Simulation summary

MgTa2O6 (space group P4_2/mnm, no. 136) (-0.8% axial strain in the [110] direction) was studied in DFT-r2SCAN, where its energy relative to the unstrained cell equals 0.867 meV/atom and its uniaxial stress, positive in tension equals -3.062 GPa.
Within HISS, Y2IrSi (space group Amm2) (+1% uniaxial strain along [001]) is found to have a volume of 22 Å³ per atom.
Within MACE-MPA-0 (machine-learned potential), Ti4O (space group Pm-3m, no. 221) is found to have a formation energy of -1.1 eV per atom.
Within TPSS, Sr2AuSb (space group Fm-3m, no. 225) is found to have a formation energy of -0.9 eV per atom.
Lu2PbBr2 (space group R-3m, no. 166) was studied in r²SCAN+rVV10, where its volume equals 30 Å³ per atom.
Within DFT-HSE06, Ti2SiGe (space group Pmmm, no. 47) is found to have a calculated band gap of 0.0 eV.
Within DFT (LDA), Ta2N (space group P-31m, no. 162) is found to have a density of states within about 0.2 eV of the Fermi level of 0.332 states/eV per atom.
Sc3Sb2Te (space group P-3m1, no. 164) was studied in DFT-r2SCAN, where its density equals 5.486 g/cm³, its mean distance to the nearest neighbour equals 2.916 Å, its lattice constant a equals 4.163 Å, its lattice constant c equals 10.20 Å and its mean distance from the Sc site to its 6 nearest neighbours equals 2.945 Å.